First-principles data

Within PBEsol ΔSCF on r2SCAN+rVV10 geometries, a surface Mo atom (bonded to O and 10 Mo, and to C and Ru of the adsorbate; 1.2 Å below the adsorbate-free surface's top heavy atom; one of 2 alike) beside reacted tricarbonyl(2,3-dimethylbutadiene)ruthenium (split into C8H10O2Ru (on Mo and O) and CO (on Mo)) on Mo(110), with half a layer of O in threefold hollows (2×1) (coverage 0.89 per nm²) (remark: its lab check passed, but had no case like this; other products may be lower) is found to have a core-level Mo 3d5/2 binding energy (from the Fermi level, calibrated to one measured line) of 227.88 eV and a core-level Mo 3d5/2 binding-energy shift (relative to the substrate's own line) of -0.01 eV.